Simulation summary

A recoiling O atom in InGaZnO4 (layered, Ga/Zn-ordered structure, axes b < a < c, bonded to 3 In and 1 Zn, 182-atom cell at 0 K, kicked about 3° off [001], 60° from pointing at a bonded neighbour, on a line that passes 1.7 Å from the Zn atom 4.1 Å ahead) was studied in r2SCAN molecular dynamics, where its peak kinetic energy of any non-PKA atom (11.9 eV recoil) equals 0.8 eV and its peak kinetic energy of any non-PKA atom (13.1 eV recoil) equals 0.9 eV. Within DFT-HSE06, the (Ca_Al–La_Al) defect complex in alpha-Al2O3 (lowest-energy structure taken separately for each charge) (remark: not checked against measurements) is found to have a lowest eigenvalue of the elastic dipole tensor in charge state -1, with the Fermi level at the VBM (positive for lattice expansion) of 24.9 eV, a middle eigenvalue of the elastic dipole tensor, charge state -1, EF at the valence band maximum (positive for lattice expansion) of 58.0 eV and a largest principal value of the elastic dipole tensor in charge state -1 with the Fermi level at the VBM (positive for lattice expansion) of 61.3 eV. The (Mg_Hf–N_O) defect complex in orthorhombic HfO2 (space group Pca2_1, No. 29) (charge +2, spin 1/2, on the O site with 3 Hf at a mean 2.10 Å, about C1 symmetry, nucleus: O with 1 N at 1.34 Å, 1 Mg at 2.09 Å and 2 Hf at 2.39 to 2.83 Å, 1.34 Å from the atom with the most spin) was studied in PBEsol on HSE06 geometries (remark: the electron may be partly the host's own), where its ¹⁷O isotropic hyperfine coupling constant equals -10.1 MHz, its anisotropic part b of the ¹⁷O hyperfine interaction (A∥ = a_iso + 2b) equals -35.1 MHz, its ¹⁷O quadrupolar coupling constant CQ equals -11.4 MHz and its spin-up minus spin-down electron count in the atom's Voronoi cell equals 0.203 electrons. interstitial hydrogen in amorphous gallium tin zinc oxide (Ga:Sn:Zn = 1:2:4) was studied in HSE06 (relaxed in HSE06) (remark: a learned potential made the glass; probably too shallow; leaves out levels buried in the valence band), where its inter-site standard deviation of the occupied Kohn-Sham eigenvalue of H, charge -1 equals 0.31 eV.